Calculated properties

As measured, TiO2 (P21/c) has a density of 4.72 g/cm³ (akaogiite). baddeleyite-type TiO2 was studied in PBEsol, where its volumetric mass density equals 4.635 g/cc, its average distance from each atom to its closest neighbor equals 1.909 Å, its lattice constant a equals 4.780 Å, its lattice constant b equals 4.862 Å, its lattice constant c equals 5.002 Å and its cell angle beta (conventional cell) equals 100.1 degrees.
AuInTe2 in P3m1 was studied in PBEsol, where its volumetric mass density equals 7.167 g/cc, its average distance from each atom to its closest neighbor equals 2.749 Å, its lattice constant a equals 4.542 Å, its lattice constant c equals 7.353 Å and its avg. NN distance at the Te site (4 neighbors) equals 2.794 Å.
Measurements on PdSi (MnP type, Pnma) find a density of 7.76 g/cm³. Within PBEsol, PdSi in P2_13 is found to have a volumetric mass density of 7.928 g/cc, an average distance from each atom to its closest neighbor of 2.561 Å, a lattice constant a of 4.830 Å and an avg. NN distance at the Pd site (7 neighbors) of 2.584 Å.
Measurements on BeS (cubic, F-43m) find a density of 2.36 g/cm³ (298 K). Within PBEsol, NaCl-type BeS is found to have a volumetric mass density of 2.825 g/cc, an average distance from each atom to its closest neighbor of 2.294 Å, a lattice constant a of 4.588 Å and a min. NN distance for Be of 2.294 Å.
Within PBE, HfCO4 in Cc is found to have a volumetric mass density of 4.785 g/cc, an average distance from each atom to its closest neighbor of 1.596 Å, a lattice constant a of 11.00 Å, a lattice constant b of 8.547 Å, a lattice constant c of 4.026 Å and a cell angle beta (conventional cell) of 111.0 degrees.
Within r²SCAN, HAuO2 in Pnnm (at 10 GPa) is found to have a volumetric mass density of 10.28 g/cc, an average distance from each atom to its closest neighbor of 1.409 Å and a min. NN distance for Au of 2.037 Å.
Within PBEsol, Cd3BeSe3Te in P3m1 is found to have a volumetric mass density of 5.531 g/cc, an average distance from each atom to its closest neighbor of 2.507 Å, a lattice constant a of 4.202 Å, a lattice constant c of 13.95 Å and an avg. NN distance at the Be site (4 neighbors) of 2.459 Å.
Ti4S4SeTe3 in Pm was studied in r2SCAN+D3(BJ), where its volumetric mass density equals 4.627 g/cc, its average distance from each atom to its closest neighbor equals 2.513 Å, its lattice constant a equals 6.027 Å, its lattice constant b equals 3.449 Å, its lattice constant c equals 13.50 Å and its cell angle beta (conventional cell) equals 91.64 degrees.
Experimentally, WO2 (MoO2 type, monoclinic, P21/c) has a density of 10.82 g/cm³ (X-ray). Within PBEsol, rutile WO2 is found to have a volumetric mass density of 10.93 g/cc, an average distance from each atom to its closest neighbor of 1.963 Å, a lattice constant a of 4.955 Å, a lattice constant c of 2.671 Å and an avg. NN distance at the W site (6 neighbors) of 2.014 Å.
Within PBEsol, LiTaF3 in R-3 is found to have a volumetric mass density of 7.707 g/cc, an average distance from each atom to its closest neighbor of 1.963 Å, a lattice constant a of 4.653 Å, a lattice constant c of 16.88 Å and an avg. NN distance at the Ta site (6 neighbors) of 2.194 Å.
Within PBE, MoZrCrN3 in P3m1 (remark: not the ground state) is found to have a volumetric mass density of 7.502 g/cc, an average distance from each atom to its closest neighbor of 2.135 Å, a lattice constant a of 3.121 Å, a lattice constant c of 7.379 Å and an avg. NN distance at the Mo site (6 neighbors) of 2.203 Å.
Li2RhAl in F-43m (+3.6% uniaxial strain along [110]) was studied in r²SCAN, where its volumetric mass density equals 4.436 g/cc, its average distance from each atom to its closest neighbor equals 2.560 Å, its shortest center-to-vertex distance in the Li coordination polyhedron equals 2.558 Å, its longest Li–neighbour distance in the first coordination sphere equals 2.635 Å and its strain averaged over the two transverse directions equals -0.819 %.
Ag2SnBr4Cl2 in I4/mmm was studied in PBEsol, where its volumetric mass density equals 5.181 g/cc, its average distance from each atom to its closest neighbor equals 2.695 Å, its lattice constant a equals 7.683 Å, its lattice constant c equals 7.872 Å and its avg. NN distance at the Ag site (12 neighbors) equals 3.525 Å.
PtPb3P2 in P1 was studied in r²SCAN, where its volumetric mass density equals 9.499 g/cc, its average distance from each atom to its closest neighbor equals 2.538 Å, its lattice constant a equals 5.715 Å, its lattice constant b equals 6.298 Å, its lattice constant c equals 9.178 Å and its avg. NN distance at the Pb site (4 neighbors) equals 2.820 Å.
Within PBEsol, PdMnSi in P-62m is found to have a volumetric mass density of 7.927 g/cc, an average distance from each atom to its closest neighbor of 2.399 Å, a lattice constant a of 6.189 Å, a lattice constant c of 3.589 Å and an avg. NN distance at the Pd site (11 neighbors) of 2.706 Å.
RuCoIr in I4mm was studied in PBEsol, where its volumetric mass density equals 15.49 g/cc, its average distance from each atom to its closest neighbor equals 2.558 Å, its lattice constant a equals 2.642 Å and its avg. NN distance at the Ir site (12 neighbors) equals 2.629 Å.
Within PBE, Ti4ZnGaC2 in P-6m2 is found to have a volumetric mass density of 5.249 g/cc, an average distance from each atom to its closest neighbor of 2.300 Å, a lattice constant a of 3.067 Å, a lattice constant c of 13.61 Å and an avg. NN distance at the Ga site (6 neighbors) of 2.843 Å.
ordered Zr0.5Ti0.5N in P-6m2 was studied in PBE, where its volumetric mass density equals 6.213 g/cc, its average distance from each atom to its closest neighbor equals 2.219 Å, its lattice constant a equals 3.028 Å, its lattice constant c equals 5.624 Å and its avg. NN distance at the Ti site (6 neighbors) equals 2.194 Å.
In3Na5O4 in Cm was studied in PBEsol, where its volumetric mass density equals 3.504 g/cc, its average distance from each atom to its closest neighbor equals 2.110 Å, its lattice constant a equals 6.863 Å, its lattice constant b equals 6.750 Å, its lattice constant c equals 10.71 Å and its cell angle beta (conventional cell) equals 91.63 degrees.
Within PBE, HfTiWN3 in P3m1 is found to have a volumetric mass density of 11.92 g/cc, an average distance from each atom to its closest neighbor of 2.176 Å, a lattice constant a of 3.081 Å, a lattice constant c of 7.665 Å and an avg. NN distance at the W site (6 neighbors) of 2.191 Å.
As measured, As (α, R-3m) has a density of 5.727 g/cm³ (293 K). As in Pm-3m was studied in PBE, where its volumetric mass density equals 6.090 g/cc, its average distance from each atom to its closest neighbor equals 2.734 Å, its lattice constant a equals 2.734 Å and its avg. NN distance at the As site (6 neighbors) equals 2.734 Å.
BaZrTe3 in P6_3/mmc was studied in PBE, where its volumetric mass density equals 5.811 g/cc, its average distance from each atom to its closest neighbor equals 3.106 Å, its lattice constant a equals 7.793 Å, its lattice constant c equals 6.644 Å and its avg. NN distance at the Te site (2 neighbors) equals 2.907 Å.
Ti2ZrMoGe4 in C2/m was studied in r²SCAN, where its volumetric mass density equals 6.676 g/cc, its average distance from each atom to its closest neighbor equals 2.588 Å, its lattice constant a equals 12.55 Å, its lattice constant b equals 3.676 Å, its lattice constant c equals 6.254 Å and its cell angle beta (conventional cell) equals 98.59 degrees.
ordered KI0.75Cl0.25 in Pm-3m was studied in PBE, where its volumetric mass density equals 2.761 g/cc, its average distance from each atom to its closest neighbor equals 3.505 Å, its lattice constant a equals 7.010 Å and its avg. NN distance at the K site (6 neighbors) equals 3.505 Å.